{"formula": "Bi3SbTe6", "case": "2D form, ε_biax = -2.4% in plane", "xc": "DFT-PBEsol", "calculated Eg^dir [eV]": 1.149}
{"formula": "trigonal Ge2Ga2Te5", "sg": "P-3m1", "case": "using the Ge2Sc2Te5 cell parameters", "xc": "rVV10", "frequency of the lowest Γ-point optical mode (negative values denote imaginary frequencies) [1/cm]": -64.77}
{"formula": "trigonal ordered In0.5Sc0.5N", "sg": "P3m1", "xc": "DFT-PBEsol", "remark": "doubtful", "hole effective mass mh* harmonically averaged over directions [m_e]": 0.578}
{"formula": "monoclinic MgGeN2", "sg": "P2_1/c", "xc": "SevenNet-0 (machine-learned potential)", "frequency of the lowest Γ-point optical mode (negative values denote imaginary frequencies) [1/cm]": 116.7}
{"formula": "trigonal TiMoS3Se", "sg": "P3m1", "case": "(0001) biaxial strain, ε = -0.75%", "xc": "rev-vdW-DF2", "strain component in the direction normal to (0001) [%]": 0.322}
{"formula": "trigonal magnesium tin lead bromide (MgSnPbBr6)", "sg": "P312", "case": "at 8 GPa", "xc": "DFT-PBEsol", "remark": "without LO-TO splitting", "ω_max(Γ) [1/cm]": 303}
{"formula": "trigonal Ge2SbScS5", "sg": "P3m1", "xc": "rev-vdW-DF2", "volume [Å^3/atom]": 21.4}
{"formula": "trigonal BiSbTe", "sg": "P3m1", "case": "uniaxial strain ε = +4.5% along [1-100]", "xc": "PET-MAD-S 1.6 (machine-learned potential)", "volume [Å^3/atom]": 34.6}
{"formula": "trigonal ordered Sn0.5Si0.5C", "sg": "P3m1", "xc": "DFT-PBEsol", "a [Å]": 3.313, "length of lattice vector c [Å]": 5.485, "calculated density [g/cc]": 5.441, "mean nearest-neighbour distance [Å]": 1.953}
{"formula": "GeSi3", "sg": "R3m", "xc": "PBE0", "calculated Eg^dir [eV]": 2.497}
{"formula": "tetragonal ordered Cd0.5Zn0.5O", "sg": "P-4m2", "case": "biaxially strained by +2.4% in the (001) plane, cell otherwise fixed", "xc": "hybrid DFT (HSE06)", "calculated Eg^dir [eV]": 1.425}
{"formula": "KBiSn2O6", "sg": "Fm-3m", "xc": "MACE-MPA-0 (machine-learned potential)", "G_VRH [GPa]": 82.51, "E_Hill [GPa]": 211.7, "C11 [GPa]": 290.8, "C12 [GPa]": 98.51, "C44 [GPa]": 74.48, "ν (Hill average)": 0.283}
{"formula": "rhombohedral ordered Ga0.5Al0.5Sb0.75As0.25", "sg": "R3m", "case": "(11-20) biaxial strain, ε = +1%", "xc": "DFT-PBE", "volume [Å^3/atom]": 28.9}
{"formula": "monoclinic iron platinum boride (FePt3B4)", "sg": "Pm", "xc": "PET-OMat-S (machine-learned potential)", "compression modulus [GPa]": 242}
{"formula": "orthorhombic potassium lanthanum hafnium oxide (KLaHf2O6)", "sg": "Amm2", "case": "at 2 GPa", "xc": "DFT-PBEsol", "hole effective mass mh* harmonically averaged over directions [m_e]": 1.305}
{"formula": "tetragonal Ce2GaSb4As", "sg": "I4mm", "case": "(001) biaxial strain, ε = -3.6%", "xc": "PET-OMat-S (machine-learned potential)", "elastic strain energy [meV per atom]": 24.49, "average in-plane stress (tensile positive) [GPa]": -4.345}
{"formula": "trigonal gold chromium telluride (AuCrTe2)", "sg": "P-3m1", "xc": "MACE-MPA-0 (machine-learned potential)", "remark": "not the ground state", "volume [Å^3/atom]": 24.0}
{"formula": "K2Li8TaNbO10", "sg": "P1", "xc": "DFT-PBEsol", "a [Å]": 5.773, "b-axis lattice constant [Å]": 5.890, "length of lattice vector c [Å]": 8.160, "calculated density [g/cc]": 3.966, "mean nearest-neighbour distance [Å]": 1.986}
{"formula": "tetragonal titanium hydride (Ti4H5)", "sg": "P-42m", "xc": "CHGNet 0.3.0 (machine-learned potential)", "volume [Å^3/atom]": 9.1}
{"formula": "wurtzite AlSb", "case": "applied [11-20]–[0001] shear of +4.5%", "xc": "DFT-PBE", "elastic strain energy [meV per atom]": 4.363, "shearing stress [GPa]": 1.025}
{"formula": "trigonal Cu-Zn compound Cu5Zn", "sg": "P-3m1", "case": "biaxially strained by +2.4% in the (11-20) plane, cell otherwise fixed", "xc": "DFT-PBE", "calculated band-gap energy [eV]": 0.00}
{"formula": "orthorhombic ordered Ga0.2Al0.8As", "sg": "Imm2", "case": "+1% strain along [001], no Poisson relaxation", "xc": "GFN1-xTB (tight binding)", "elastic strain energy [meV per atom]": 0.598, "σ_uniaxial (tensile > 0) [GPa]": 0.866}
{"formula": "orthorhombic strontium nickel oxide (Sr3Ni2O5)", "sg": "Immm", "case": "(100) biaxial strain, ε = +2.4%", "xc": "DFT-PBE", "net magnetic moment μ [μ_B/atom]": 0.08}
{"formula": "tetragonal ordered Ba0.5Sr0.5HfO3", "sg": "P4/mmm", "case": "using the BaSrTi2O6 cell parameters", "xc": "DFT-PBE", "electron band mass [m_e]": 0.41}